First-principles data

AlGa3P4 (P-43m, #215), biaxially strained by -2.4% in the (001) plane by DFT-PBEsol => D_calc 3.804 g/cm^3, mean nearest-neighbor separation 2.337 Å, shortest bond length from P to its first coordination sphere 2.336 Å, maximum distance from P to its first-shell neighbors 2.341 Å, strain component in the direction normal to (001) 2.185 %
Au2C2Mg (P-3m1, #164) by DFT-PBE => D_calc 10.16 g/cm^3, mean nearest-neighbor separation 2.276 Å, a-axis length 3.734 Å, lattice constant c 5.986 Å, average distance from the Au site to its 4 nearest neighbors 2.249 Å
Al5CoNi (R3m, #160) by DFT-PBEsol => D_calc 4.339 g/cm^3, mean nearest-neighbor separation 2.533 Å, a-axis length 2.756 Å, lattice constant c 44.06 Å, average distance from the Co site to its 12 nearest neighbors 2.600 Å
cubic germanium monosulfide (Fm-3m, #225) by DFT-PBEsol => D_calc 4.573 g/cm^3, mean nearest-neighbor separation 2.669 Å, a-axis length 5.337 Å, average distance from the Ge site to its 6 nearest neighbors 2.669 Å; vs measured: GeS (amorphous): density = 3.31 g/cm³